Computed values

With DFT-PBEsol, we obtain for TaMoVCrC2 (space group P4mm) (+2% uniaxial strain along [110], other dimensions held) a softest optical mode frequency at q = 0 (negative if unstable) of 139.4 cm^-1.
As measured, HfO2 (monoclinic, P21/c) has a refractive index of 1.88 (film, at 630 nm, sputtered 120 min, 410 nm thick, spectrophotometry). As measured, unstrained HfO2 (phase not stated) has an electronic permittivity of 4 (refractive index squared). Calculations on baddeleyite-type hafnium dioxide (+3% shear strain between [100] and [010]) with DFT-r2SCAN yield a softest optical mode frequency at q = 0 (negative if unstable) of 109.0 cm^-1, a mean high-frequency relative permittivity of 4.542 and a zero-frequency electronic refractive index (directional average) of 2.131.
Calculations on Au2Zn (space group Cmc21) with rVV10 yield an atomic volume of 18 Å³ per atom.
Calculations on CsRbNa2Se2 (space group P4mm) with DFT-PBEsol (remark: without LO-TO splitting) yield a highest optical phonon frequency at Γ of 194 cm^-1.
With DFT-HSE06, we obtain for rhombohedral LN (space group R3c) (+0.5% biaxial strain in the (11-20) plane) a softest optical mode frequency at q = 0 (negative if unstable) of 152.6 cm^-1.
With DFT-r2SCAN, we obtain for BaCaCu2Si2 (space group P-3m1) a ρλ product along [001] of 30.89 10⁻¹⁶ Ω m².
Calculations on CsKAuP (space group P21/m) (at 2 GPa) with DFT-PBEsol yield an atomic volume of 28 Å³ per atom.
With DFT-r2SCAN, we obtain for Ba3Mn2S6 (space group I4/mmm) (remark: without LO-TO splitting) a highest optical phonon frequency at Γ of 342 cm^-1.